According to PBEsol on HSE06 geometries, Sn at the As position (Sn_As) in cubic AsGa (charge 0, spin 1/2, about C1 symmetry, nucleus: As with 4 Ga at 2.45 to 2.48 Å, 3.98 Å from the atom with the most spin) (remark: probably depends on the cell's size; sensitive to the k-mesh) has a net unpaired spin inside the atomic Voronoi polyhedron of 0.042 electrons.
At the r2SCAN on HSE06 geometries level, Lu at the Hf position next to Ta at the Hf position (Lu_Hf–Ta_Hf) in baddeleyite-type HfO2 (charge +1, spin 1/2, about C1 symmetry, nucleus: Ta with 7 O at 1.91 to 2.21 Å, part of the defect, 3.71 Å from the atom with the most spin) shows a net unpaired spin inside the atomic Voronoi polyhedron of -0.002 electrons.
According to r2SCAN on HSE06 geometries, Nb at the Zr position next to the O self-interstitial (Nb_Zr–O_i) in m-O2Zr (charge -2, spin 1/2, about C1 symmetry, nucleus: Zr with 7 O at 2.05 to 2.38 Å, 3.42 Å from the atom with the most spin) has a net unpaired spin inside the atomic Voronoi polyhedron of 0.006 electrons.
According to r2SCAN on HSE06 geometries, Fe at the Ga position next to Li at the Ga position (Fe_Ga–Li_Ga) in monoclinic Ga2O3 (charge -2, spin 5/2, on the Ga site with 6 O at a mean 2.00 Å and the Ga site with 6 O at a mean 2.00 Å, about C1 symmetry, nucleus: Fe with 6 O at 1.86 to 2.24 Å, part of the defect and with the most spin) has a net unpaired spin inside the atomic Voronoi polyhedron of 4.165 electrons.
At the DD-PBE0 on HSE06 geometries level, La at the Zr position next to Y at the Zr position (La_Zr–Y_Zr) in HfO4Zr [Pc, monoclinic] (polar orthorhombic phase, Hf and Zr in alternate (001) planes, charge -1, spin 1/2, about C1 symmetry, nucleus: Hf with 7 O at 2.03 to 2.29 Å, 4.04 Å from the atom with the most spin) (remark: this charge is never the stable one) shows a net unpaired spin inside the atomic Voronoi polyhedron of 0.008 electrons.
According to hybrid DFT (HSE06), a substitutional As impurity next to a substitutional Se impurity (As_Si–Se_Si) in diamond cubic Si [Fd-3m, cubic] (charge 0, spin 1/2, about C3v symmetry, nucleus: Si with 3 Si at 2.33 to 2.34 Å and 1 Se at 2.41 Å, with the most spin, mean of 3 alike) (remark: probably depends on the cell's size) has a net unpaired spin inside the atomic Voronoi polyhedron of 0.107 electrons, a l = 0 projected spin population in the atom's PAW sphere of 0.004 electrons and a net p-electron spin within the atom's projector augmented-wave sphere of 0.036 electrons.
According to DD-PBE0 on HSE06 geometries, Zn at the La position (Zn_La) in hexagonal La2O3 (charge -2, spin 1/2, about Cs symmetry, nucleus: La with 7 O at 2.39 to 2.73 Å, 5.54 Å from the atom with the most spin) (remark: this charge is never the stable one) has a net unpaired spin inside the atomic Voronoi polyhedron of 0.003 electrons.
At the hybrid DFT (HSE06) level, Si on the C site next to the O interstitial (Si_C–O_i) in 4H-CSi (4H polytype, charge +1, spin 1/2, on the quasi-cubic site of C, about C1 symmetry, nucleus: Si with 3 C at 1.85 to 1.90 Å, 1 O at 1.96 Å and 1 Si at 2.28 Å, 2.28 Å from the atom with the most spin) (remark: this charge is never the stable one) shows a net unpaired spin inside the atomic Voronoi polyhedron of 0.175 electrons, a l = 0 projected spin population in the atom's PAW sphere of 0.006 electrons, a net p-electron spin within the atom's projector augmented-wave sphere of 0.065 electrons and a d-orbital spin population in the atom's PAW sphere of 0.023 electrons.
At the DD-PBE0 on HSE06 geometries level, the vanadium interstitial in diamond-cubic Ge [Fd-3m, cubic] (at the measured lattice, charge +2, spin 3/2, about Td symmetry, nucleus: Ge with 4 Ge at 2.45 to 2.52 Å and 1 V at 2.86 Å, 2.86 Å from the atom with the most spin, mean of 6 alike) shows a net unpaired spin inside the atomic Voronoi polyhedron of 0.054 electrons.
At the hybrid DFT (HSE06) level, Cu at the Ga position (Cu_Ga) in 3C-GaP (charge -1, spin 1/2, about C1 symmetry, nucleus: P with 1 Cu at 2.30 Å and 3 Ga at 2.34 to 2.36 Å, 2.3 Å from the atom with the most spin) shows a net unpaired spin inside the atomic Voronoi polyhedron of 0.225 electrons, a l = 0 projected spin population in the atom's PAW sphere of 0.014 electrons, a net p-electron spin within the atom's projector augmented-wave sphere of 0.129 electrons and a d-orbital spin population in the atom's PAW sphere of -0.001 electrons.
According to r2SCAN on HSE06 geometries, Mg on Al's site next to Y on Al's site in alpha-Al2O3 [R-3c] (charge +1, spin 1, about C1 symmetry, nucleus: Y with 8 O at 2.07 to 3.04 Å, part of the defect, 3.11 Å from the atom with the most spin) has a net unpaired spin inside the atomic Voronoi polyhedron of 0.014 electrons.
At the hybrid DFT (HSE06) level, Si on the Hf site next to Y at the Hf position (Si_Hf–Y_Hf) in hafnon (HfO4Si) (charge -2, spin 1/2, about C1 symmetry, nucleus: Hf with 8 O at 2.03 to 2.31 Å, 3.45 Å from the atom with the most spin) shows a net unpaired spin inside the atomic Voronoi polyhedron of 0.001 electrons and a d-orbital spin population in the atom's PAW sphere of 0.001 electrons.
According to PBEsol on HSE06 geometries, P at the Ge position next to P at the Si position (P_Ge–P_Si) in zinc blende GeSi [F-43m, cubic] (an ordered alloy, charge +1, spin 1/2, about C3v symmetry, nucleus: Ge with 1 P at 2.38 Å and 3 Si at 2.39 to 2.41 Å, 2.38 Å from the atom with the most spin, mean of 3 alike) has a net unpaired spin inside the atomic Voronoi polyhedron of 0.027 electrons.
According to hybrid DFT (HSE06), C at the P position next to Cd at the In position (C_P–Cd_In) in zinc blende InP (charge -1, spin 1/2, about C3v symmetry, nucleus: P with 3 In at 2.53 to 2.55 Å and 1 Cd at 2.56 Å, 4.3 Å from the atom with the most spin, mean of 3 alike) has a net unpaired spin inside the atomic Voronoi polyhedron of 0.022 electrons, a l = 0 projected spin population in the atom's PAW sphere of 0.001 electrons and a net p-electron spin within the atom's projector augmented-wave sphere of 0.013 electrons.
According to PBEsol on HSE06 geometries, Zn at the Sn position (Zn_Sn) in rutile O2Sn [P42/mnm, tetragonal] (charge -1, spin 1/2, about Cs symmetry, nucleus: Sn with 6 O at 1.99 to 2.16 Å, 2.16 Å from the atom with the most spin) has a net unpaired spin inside the atomic Voronoi polyhedron of -0.006 electrons.
At the hybrid DFT (HSE06) level, Si at the Al position next to Zn at the Al position (Si_Al–Zn_Al) in wurtzite AlN (charge +1, spin 1/2, about C1 symmetry, nucleus: Si with 4 N at 1.74 to 1.79 Å, part of the defect, 3.76 Å from the atom with the most spin) shows a net unpaired spin inside the atomic Voronoi polyhedron of 0.000 electrons.
According to DD-PBE0 on HSE06 geometries, Os at the Ti position (Os_Ti) in rutile O2Ti (charge +2, spin 1, about C2h symmetry, nucleus: Ti with 6 O at 1.92 to 2.01 Å, 3.6 Å from the atom with the most spin, mean of 2 alike) has a net unpaired spin inside the atomic Voronoi polyhedron of 0.012 electrons.
At the DD-PBE0 on HSE06 geometries level, C at the Si position next to Hf at the Si position (C_Si–Hf_Si) in alpha-quartz O2Si (charge +1, spin 1/2, about C1 symmetry, nucleus: Si with 4 O at 1.59 to 1.68 Å, 1.68 Å from the atom with the most spin) shows a net unpaired spin inside the atomic Voronoi polyhedron of -0.006 electrons.
At the r2SCAN on HSE06 geometries level, Nb at the Si position (Nb_Si) in β-N4Si3 (charge -1, spin 1, about Cs symmetry, nucleus: Si with 4 N at 1.67 to 1.78 Å, 2.84 Å from the atom with the most spin) shows a net unpaired spin inside the atomic Voronoi polyhedron of 0.023 electrons.
At the PBEsol on HSE06 geometries level, Al at the B position next to N on the B site (Al_B–N_B) in h-BN [P63/mmc, hexagonal] (at the measured lattice, charge +1, spin 1/2, about C1 symmetry, nucleus: Al with 4 N at 1.74 to 2.04 Å, part of the defect, 2.75 Å from the atom with the most spin) shows a net unpaired spin inside the atomic Voronoi polyhedron of 0.016 electrons.